Q: What does DFT (PBEsol) give for strontium tin zirconium oxide (SrSnZr2O6) (space group R3, No. 146)?
A: The theoretical Eg (direct) is 2.842 eV.